{"compound": "Zr2CoNiGe2", "space_group": "P21/c", "system": "2 + 2 superlattice", "method": "HSE06", "ΔHf [eV per atom]": -0.72}
{"compound": "NaCl-type ZnTe", "expt.": "ZnTe (zincblende (B3), F-43m): formation enthalpy = -120 kJ/mol (298 K)", "method": "r2SCAN", "ΔHf [eV per atom]": -0.23}
{"compound": "Ag2In", "space_group": "Cmcm", "method": "MACE-MPA-0 (machine-learned potential)", "ΔHf [eV per atom]": -0.05}
{"compound": "CoVSe3", "space_group": "P21/m", "method": "optPBE-vdW", "ΔHf [eV per atom]": -0.51}
{"compound": "SrLaCo", "space_group": "Cmcm", "method": "optB86b-vdW", "remark": "doubtful: it includes the strain energy of another functional's geometry", "ΔHf [eV per atom]": 0.00}
{"compound": "Pd2TeSeS2", "space_group": "P21", "system": "4 + 4 superlattice", "method": "r2SCAN", "remark": "doubtful: it includes the strain energy of another functional's geometry", "ΔHf [eV per atom]": -0.31}
{"compound": "NbSeSH", "space_group": "R3m", "system": "1 + 1 superlattice", "method": "SCAN+rVV10", "ΔHf [eV per atom]": -0.94}
{"compound": "Mn10FeCo", "space_group": "Cmmm", "system": "2 + 2 superlattice", "method": "MACE-MPA-0 (machine-learned potential)", "ΔHf [eV per atom]": -0.02}
{"compound": "IrGeP", "space_group": "Pmn21", "method": "PBEsol", "ΔHf [eV per atom]": -0.54}
{"compound": "WPd2Au", "space_group": "R-3m", "method": "r²SCAN+D3(BJ)-ATM", "remark": "doubtful: it includes the strain energy of another functional's geometry", "ΔHf [eV per atom]": 0.00}
{"compound": "Ba4CuAuAs2", "space_group": "P4/nmm", "system": "2 + 2 superlattice", "method": "HSE06", "ΔHf [eV per atom]": -0.88}
{"compound": "Ga3AsSb2", "space_group": "F222", "method": "r2SCAN", "ΔHf [eV per atom]": 0.07}
{"compound": "chalcopyrite MgSiAs2", "method": "SCAN+rVV10", "ΔHf [eV per atom]": -0.38}
{"compound": "GaSe", "system": "nanosheet", "method": "LDA", "ΔHf [eV per atom]": -0.52}
{"compound": "Co2AgAl", "space_group": "P4/mmm", "method": "MS0", "remark": "doubtful: it includes the strain energy of another functional's geometry", "ΔHf [eV per atom]": -0.16}
{"compound": "TaMo3", "space_group": "Fm-3m", "method": "HSE06", "ΔHf [eV per atom]": -0.13}